We ran HISS on Hf3CN (R3m) and found that its electronic density of states near the Fermi level (within about 0.2 eV) is 0.346 states/eV per atom.
When CrSnO₂ (P6₃/mmc, no. 194) (+0.75% equibiaxial strain in (112̄0)) is calculated with DFT (LDA) (remark: doubtful: the average over energy may be far from the value at the Fermi level itself, and can even change the other way), the electronic density of states near the Fermi level (within about 0.2 eV) is 0.151 states/eV per atom and the spin polarization near E_F is 34.22 %.
When Nb₆Cu₃Ag (Amm2, no. 38) (-1.5% equibiaxial strain in (010)) is calculated with DFT-PBEsol, the electronic density of states near the Fermi level (within about 0.2 eV) is 0.594 states/eV per atom, the E_strained − E_unstrained is 6.790 meV/atom and the mean in-plane stress (negative in compression) is -4.868 GPa.
We ran DFT-PBEsol on PdGa₂S₄ (C2/m, no. 12) and found that its electronic density of states near the Fermi level (within about 0.2 eV) is 0.459 states/eV per atom.
We ran DFT (r2SCAN) on Ru3CdAl4 (Pmmm) and found that its electronic density of states near the Fermi level (within about 0.2 eV) is 0.290 states/eV per atom.
We ran DFT (LDA) on TiAlSi (P3₂12, no. 153) and found that its electronic density of states near the Fermi level (within about 0.2 eV) is 0.806 states/eV per atom.
We ran DFT-PBEsol on SrScSb (I4/mmm, no. 139) and found that its electronic density of states near the Fermi level (within about 0.2 eV) is 1.292 states/eV per atom, its modulus of rigidity (Hill average) is 28.13 GPa, its aggregate Young's modulus Y (VRH) is 70.42 GPa, its C11 is 83.30 GPa, its C12 is 33.53 GPa and its C13 is 25.65 GPa.
When LaCuAl₂Ga (I4mm, no. 107) is calculated with DFT (LDA), the electronic density of states near the Fermi level (within about 0.2 eV) is 0.267 states/eV per atom.